First-principles data

According to PBE, monoclinic AlGaN2 (Cm) (Cm ordering, 50% unlike pairs) has an energy relative to the Cm order with 56% unlike pairs of 0.770 meV/atom.

According to PBEsol, monoclinic As2GaIn (Cm) (Cm ordering, 39% unlike pairs) has an energy relative to the Cm order with 56% unlike pairs of 3.689 meV/atom.

At the rigid-ion Morse (force field) level, trigonal MgO2Zn (P3m1) shows an energy relative to the Cm order with 56% unlike pairs of 0.899 meV/atom.